DFT results

When tetragonal Ru3Ga (space group I4/mmm) is calculated with PBEsol+DMFT, the largest screened d-shell local moment in the paramagnetic phase is 0.195 μ_B, the largest instantaneous d-electron local moment is 1.577 μ_B and the quasiparticle mass enhancement is 1.254.

We ran PBEsol+DMFT on YRuO3 (space group Pnma) (+2.4% biaxial strain in the (010) plane, other dimensions held) and found that its largest screened d-shell local moment in the paramagnetic phase is 0.824 μ_B, its largest instantaneous d-electron local moment is 1.419 μ_B and its quasiparticle mass enhancement is 3.372.

We ran PBEsol+DMFT on orthorhombic iron dinitride (FeN2) (space group Pnnm) and found that its largest screened d-shell local moment in the paramagnetic phase is 0.632 μ_B, its largest instantaneous d-electron local moment is 1.697 μ_B and its quasiparticle mass enhancement is 1.794.

We ran PBEsol+DMFT on orthorhombic MgScTiCSn (space group Pmmm) and found that its largest screened d-shell local moment in the paramagnetic phase is 0.340 μ_B, its largest instantaneous d-electron local moment is 1.628 μ_B and its quasiparticle mass enhancement is 1.298.

When orthorhombic ruthenium disulphide (RuS2) (space group Pnnm) is calculated with PBEsol+DMFT, the largest screened d-shell local moment in the paramagnetic phase is 0.016 μ_B and the largest instantaneous d-electron local moment is 1.293 μ_B.

We ran PBEsol+DMFT on rhombohedral PtNi3 (space group R-3m) and found that its largest screened d-shell local moment in the paramagnetic phase is 0.433 μ_B, its largest instantaneous d-electron local moment is 1.057 μ_B and its quasiparticle mass enhancement is 2.524.

When rhombohedral Hf2V3Ag (space group R-3m) is calculated with PBEsol+DMFT, the largest screened d-shell local moment in the paramagnetic phase is 0.363 μ_B, the largest instantaneous d-electron local moment is 1.979 μ_B and the quasiparticle mass enhancement is 1.280.

We ran PBEsol+DMFT on orthorhombic MnPt5 (space group Cmmm) (+2% biaxial strain in the (010) plane) and found that its largest screened d-shell local moment in the paramagnetic phase is 3.988 μ_B and its largest instantaneous d-electron local moment is 4.087 μ_B.

When tetragonal TaMnRh2 (space group P4/mmm) is calculated with PBEsol+DMFT, the largest screened d-shell local moment in the paramagnetic phase is 2.613 μ_B and the largest instantaneous d-electron local moment is 3.039 μ_B.

We ran PBEsol+DMFT on trigonal Hf3NbC2Si2 (space group P3m1) and found that its largest screened d-shell local moment in the paramagnetic phase is 0.126 μ_B, its largest instantaneous d-electron local moment is 1.698 μ_B and its quasiparticle mass enhancement is 1.036.

When BaRuFeS6 (space group P-6m2) is calculated with PBEsol+DMFT, the largest screened d-shell local moment in the paramagnetic phase is 0.336 μ_B, the largest instantaneous d-electron local moment is 1.744 μ_B and the quasiparticle mass enhancement is 1.205.

We ran PBEsol+DMFT on Ru4As6BiP (space group Cm) and found that its largest screened d-shell local moment in the paramagnetic phase is 0.070 μ_B and its largest instantaneous d-electron local moment is 1.431 μ_B.

When tetragonal CaMn2Si2N (space group I4/mmm) is calculated with PBEsol+DMFT (remark: not the ground state), the largest screened d-shell local moment in the paramagnetic phase is 1.775 μ_B, the largest instantaneous d-electron local moment is 2.541 μ_B and the quasiparticle mass enhancement is 4.415.

When Sc3Zr2TiCo6 (space group Cmmm) (-1.2% biaxial strain in the (001) plane) is calculated with PBEsol+DMFT, the largest screened d-shell local moment in the paramagnetic phase is 0.385 μ_B, the largest instantaneous d-electron local moment is 1.607 μ_B and the quasiparticle mass enhancement is 1.634.

We ran PBEsol+DMFT on cubic ScHfRuCo (space group F-43m) and found that its largest screened d-shell local moment in the paramagnetic phase is 0.240 μ_B, its largest instantaneous d-electron local moment is 1.442 μ_B and its quasiparticle mass enhancement is 1.379.

We ran PBEsol+DMFT on tetragonal YMnSi (space group P4/nmm) (on the lattice of LaMnSi) and found that its largest screened d-shell local moment in the paramagnetic phase is 2.394 μ_B and its largest instantaneous d-electron local moment is 2.906 μ_B.

We ran PBEsol+DMFT on orthorhombic Mn2AlIn3 (space group Fmmm) and found that its largest screened d-shell local moment in the paramagnetic phase is 2.730 μ_B and its largest instantaneous d-electron local moment is 3.102 μ_B.

We ran PBEsol+DMFT on cubic PtIrCu2 (space group Fm-3m) (on the lattice of PtAgCu2) and found that its largest screened d-shell local moment in the paramagnetic phase is 0.029 μ_B, its largest instantaneous d-electron local moment is 0.417 μ_B and its quasiparticle mass enhancement is 1.007.

We ran PBEsol+DMFT on cubic Ba2TiNbO6 (space group Fm-3m) (at 6 GPa) and found that its largest screened d-shell local moment in the paramagnetic phase is 0.141 μ_B, its largest instantaneous d-electron local moment is 1.427 μ_B and its quasiparticle mass enhancement is 1.230.

When cubic Co3PtN (space group Pm-3m) (-2% biaxial strain in the (001) plane) is calculated with PBEsol+DMFT, the largest screened d-shell local moment in the paramagnetic phase is 0.882 μ_B, the largest instantaneous d-electron local moment is 1.639 μ_B and the quasiparticle mass enhancement is 2.305.

We ran PBEsol+DMFT on γ-titanium aluminide and found that its largest screened d-shell local moment in the paramagnetic phase is 0.308 μ_B, its largest instantaneous d-electron local moment is 1.660 μ_B and its quasiparticle mass enhancement is 1.302.

When Zr2CrN (space group P-3m1) is calculated with PBEsol+DMFT, the largest screened d-shell local moment in the paramagnetic phase is 3.198 μ_B and the largest instantaneous d-electron local moment is 3.571 μ_B.

When tetragonal BaRu2Sb2 (space group I4/mmm) is calculated with PBEsol+DMFT, the largest screened d-shell local moment in the paramagnetic phase is 0.034 μ_B, the largest instantaneous d-electron local moment is 1.435 μ_B and the quasiparticle mass enhancement is 1.119.

We ran PBEsol+DMFT on W2Ru (space group Cmmm) and found that its largest screened d-shell local moment in the paramagnetic phase is 0.131 μ_B, its largest instantaneous d-electron local moment is 1.535 μ_B and its quasiparticle mass enhancement is 1.070.